{"compound": "Ru(0001) (clean surface)", "system": "reaction Mo(cht)(CO)3 → C10H7MoO3* + H* (by C-H scission; Mo(cht)(CO)3 = tricarbonyl(cycloheptatriene)molybdenum), in-plane cell area 1.01 nm², pressure of the gas 10 Pa", "method": "transition-state theory on rev-vdW-DF2//r²SCAN+rVV10", "remark": "this method missed its lab check on sticking probabilities; other bonds change too", "log10 of the reverse rate constant in s⁻¹ at 250 °C": 5.9}
{"compound": "Si-terminated MnP-type NiSi(001) with 15.6 O atoms per nm², deposited at random and annealed", "system": "2 samples averaged, outermost atomic plane 0.59 Å from the next (Ni) plane at cleavage, simulation cell area 103 Å²", "method": "r2SCAN", "remark": "not checked against measurements; the bare face reconstructs in this cell", "k∥-conserving fraction of electron reflection": 0.53, "probability of electron reflection into another band": 0.38}
{"compound": "cubic GaAs (gallium arsenide)", "space_group": "F4̄3m", "system": "shear plane (111), shear direction [112̄], isotropic tension held at 2 GPa, remaining stresses relaxed, with the hydrostatically expanded crystal as the stress and strain reference", "method": "r2SCAN", "enthalpy per atom relative to the unsheared state at a shear strain of 21% [meV/atom]": 99.6, "enthalpy per atom relative to the unsheared state at a shear strain of 24.5% [meV/atom]": 130.0, "enthalpy per atom relative to the unsheared state at a shear strain of 28% [meV/atom]": 162.5, "enthalpy per atom relative to the unsheared state at a shear strain of 31.5% [meV/atom]": 196.6, "enthalpy per atom relative to the unsheared state at a shear strain of 35% [meV/atom]": 231.5, "enthalpy per atom relative to the unsheared state at a shear strain of 38.5% [meV/atom]": 266.7}
{"compound": "the gas-phase ion-pair formation e⁻ + CoHCl2 → CoCl2⁺ + H⁻ + e⁻", "method": "r²SCAN-D4//ωB97X-D3(BJ)", "remark": "not checked against measurements", "0 K thermochemical limit for the reaction [eV]": 10.85}
{"compound": "one Bi adatom on unsupported graphene with a double vacancy whose 4 dangling bonds are each capped by one H", "system": "at its final position after adsorption", "method": "r²SCAN+rVV10", "Bader charge of Bi [e]": 0.34, "Hirshfeld moment on Bi [μ_B]": 1.07, "total magnetisation [μ_B]": 1, "r_min(Bi–C) [Å]": 2.42}
{"compound": "an antiparallel bilayer of HfS2 in AbC AcB stacking", "system": "at -2% biaxial strain, sites lettered from the bottom, anions in capitals", "method": "r²SCAN+rVV10", "remark": "not checked against measurements", "computed band gap E_g [eV]": 1.28}
{"compound": "amorphous Al2O3 between TiN(001) electrodes with 5.2 more O per nm²", "system": "O atom (bonded to 3 Al at 1.76 to 2.13 Å; 3.8 Å into the amorphous Al2O3 from the electrode's outer plane) in a stack", "method": "LAK ΔSCF on r²SCAN geometries", "remark": "atoms' shifts narrowly missed their lab check; one small model of the interface; the stack has a lower, rebuilt form; the oxide's binding energies are probably too high", "Fermi-level-referenced O 1s binding energy (calibrated with one measured line) [eV]": 530.56}
{"compound": "tetragonal Ni2 Sc1 Si2", "space_group": "I4/mmm", "method": "RPBE + Boltzmann transport", "remark": "the same calculation in r2SCAN missed its lab check", "ρ_a(673 K), phonon-limited [μΩ-cm]": 51.0, "c-axis phonon-limited resistivity at 673 K [μΩ-cm]": 27.0, "orientationally averaged phonon-limited resistivity at 673 K [μΩ-cm]": 39.4}
{"compound": "Mg at an Ti site in a-TiN", "system": "average over sites", "method": "RPBE on r²SCAN geometries", "remark": "not checked against measurements; a learned potential made the glass; sites were chosen for an easy hop of the host's atom", "binding energy of the solute–V_Ti pair at neighbouring sites (positive = bound) [eV]": 0.09, "migration barrier into a neighboring Ti vacancy [eV]": 0.45, "difference in vacancy-mediated diffusion activation energy from Ti self-diffusion, taken as barrier difference less vacancy binding energy [eV]": -0.80}
{"compound": "first transition state in the aqueous cleavage of the Ge-N bond of Ge(OH)3-NHGe(OH)3 (a cluster model of the oxidised surface of a nitride of Ge) by H2O2 (keeping its O-O bond)", "system": "3 further explicit waters, etchant at 1 mol/L, associative path; at this point: Ge-O forms and H transfer", "method": "ωB97M-V/SMD//B3LYP-D4", "Wiberg bond order (WBO) of the germanium–nitrogen bond to the leaving group": 0.78, "IAO charge on the central Ge atom [e]": 1.67, "net atomic charge of the leaving N from IAO population analysis [e]": -1.08, "Ge-O Wiberg bond order (forming bond)": 0.35}
{"compound": "dangling bond on an N atom bonded to three Ga, near the Al₂O₃–Al₀.₂₅Ga₀.₇₅N(0001) interface", "system": "distance from interface 2 1.2 Å, within Al₀.₂₅Ga₀.₇₅N, (0001̄) N-face in contact with Al₂O₃", "method": "r2SCAN", "remark": "one site in one model; the same calculation in HSE06 failed its lab check on Si and SiC", "E(0/-1) − E_V, with E_V of Al₀.₂₅Ga₀.₇₅N [eV]": 0.99}
{"compound": "amorphous In-Ga-Zn-O (In:Ga:Zn = 1:4:1)", "system": "O atom (of a hydroxyl; neighbours Ga at 1.94 Å (which has 4 O), Zn at 2.04 Å (4 O); H at 0.970 Å; 0.97 Å from the defect) at interstitial H (charge +1; as a hydroxyl; nearest metals Ga at 2.5 Å, Zn at 2.5 Å, In at 3.0 Å, Ga at 3.4 Å and In at 3.4 Å)", "method": "r2SCAN", "remark": "such values missed their lab check; a learned potential made the glass", "¹⁷O quadrupolar coupling constant C_Q [MHz]": -5.97, "asymmetry η_Q of the quadrupole coupling tensor": 0.57}